Calculated properties

## the reaction SiF(CH3)2* → SiFCH3* + CH3* on Ru(0001)
rev-vdW-DF2 results
remark: not checked against measurements
reaction energy for separately adsorbed reactants and products: -0.47 eV

## loss of one H atom from adsorbed Si₂H₆ to the Mo(110) surface, leaving SiH₃SiH₂* and H*, at a fluorine precoverage of 10.7 atoms per nm², 1.12 nm² surface supercell
RPBE//rev-vdW-DF2 results
remark: not checked against measurements; the layer rearranges into a higher form than its reference, and a lower one may exist; an adsorbed state may be short-lived; it may split as it lands; the layer has a lower arrangement that the search missed
reaction energy for separately adsorbed reactants and products: -2.17 eV